{"formula": "CdAs2", "sg": "I4122", "xc": "HSE06+D3", "formation enthalpy [eV per atom]": -0.07, "observed": "formation enthalpy = -17.5 kJ/mol (tetragonal, 298 K)"}
{"formula": "monoclinic ordered W0.5Mo1.5C", "sg": "Pc", "xc": "r2SCAN", "formation enthalpy [eV per atom]": -0.11}
{"formula": "ZnAl2O4 spinel", "sg": "Fd-3m", "xc": "r2SCAN", "formation enthalpy [eV per atom]": -2.90, "observed": "formation enthalpy = -493.6 kcal/mol (gahnite, 298 K)"}
{"formula": "trigonal Co4Mn9O26", "sg": "P321", "xc": "r2SCAN+U+rVV10", "formation enthalpy [eV per atom]": -1.46}
{"formula": "rhombohedral Ba3BeO4", "sg": "R-3c", "xc": "r2SCAN+rVV10", "formation enthalpy [eV per atom]": -2.92}
{"formula": "tetragonal ordered Cd0.5Zn0.5P2", "sg": "P41", "xc": "r2SCAN", "formation enthalpy [eV per atom]": -0.25}
{"formula": "IrBH", "sg": "Pmmm", "xc": "r2SCAN", "formation enthalpy [eV per atom]": 0.10}
{"formula": "tetragonal MgV2O4", "sg": "I41/amd", "xc": "r2SCAN", "formation enthalpy [eV per atom]": -2.77}